Simulation summary

ordered W0.5Mo0.5SSe in No. 187, point defect O_i^{0}, 36-atom supercell, referenced to the pure elements by rVV10 (remark: doubtful: the cells may differ in a second way, such as a distortion that only some of them made, so their differences needn't come from the stated change) → formation energy -0.34 eV
TaW4 in I4/m, neutral W-on-Ta antisite, 25-atom cell, Ta-rich by SevenNet-l3i5 (machine-learned potential) → formation energy 0.59 eV
Sr3TaTi2O9 in No. 164, point defect Ta_Sr^{0} (site 1 of 2), 45-atom supercell, referenced to the pure elements by MACE-MPA-0 (machine-learned potential) → formation energy 6.36 eV
CdHgZn2Te4 in Amm2, neutral Cu interstitial, 32-atom cell, from the pure elements by HSE (remark: doubtful: it includes the strain energy of another functional's geometry) → formation energy 1.93 eV
Sr2CuB2O6 in No. 14, point defect Cu_Sr^{0}, 44-atom supercell, referenced to the pure elements by HSE (remark: doubtful: it includes the strain energy of another functional's geometry) → formation energy 6.51 eV
TaWSSe3 in No. 164, point defect W_Ta^{0}, 36-atom supercell, referenced to the pure elements by r2SCAN+rVV10 → formation energy 0.84 eV
AlBN2 in No. 156, point defect v_B^{0}, 36-atom supercell, referenced to the pure elements by PBEsol+D3(BJ) (remark: doubtful: it includes the strain energy of another functional's geometry) → formation energy 6.83 eV
Ca2PtGe2 in C2/m, neutral Pt-on-Ge antisite (9-fold site), 30-atom cell, from the pure elements by optB88-vdW (remark: doubtful: it includes the strain energy of another functional's geometry) → formation energy -0.10 eV
InGaAl4As6 in No. 156, point defect As_In^{0}, 48-atom supercell, referenced to the pure elements by r2SCAN+D3(BJ) → formation energy 1.72 eV
LaMnRhGe2 in No. 119, point defect v_Rh^{0}, 30-atom supercell, referenced to the pure elements by GGA-PBEsol → formation energy 2.13 eV
Mg2IrAl3 in No. 194, point defect Al_Mg^{0}, 36-atom supercell, referenced to the pure elements by r²SCAN → formation energy 0.49 eV
ScGe3 in Cmcm, neutral Ge vacancy (site 3 of 3), 32-atom cell, Sc-rich by r2SCAN+D3(BJ) (remark: doubtful: it includes the strain energy of another functional's geometry) → formation energy 0.86 eV
ordered In0.125Ga0.5Al0.375N in No. 6, point defect v_Ga^{0} (site 4 of 4), 64-atom supercell, referenced to the pure elements by GGA-PBEsol → formation energy 7.72 eV
BiInSb2Te6 in No. 1, point defect v_Sb^{0} (site 2 of 2), 30-atom supercell, referenced to the pure elements by r2SCAN+D4 (remark: doubtful: it includes the strain energy of another functional's geometry) → formation energy 1.96 eV
SrCuGaSi2 in I-4m2, neutral Ga vacancy, 25-atom cell, from the pure elements by GGA-PBEsol → formation energy 0.63 eV
AuSe6Br2 in No. 2, point defect Au_i^{0}, 27-atom supercell, referenced to the pure elements by HSE06+D3(BJ) (remark: doubtful: it includes the strain energy of another functional's geometry) → formation energy 0.59 eV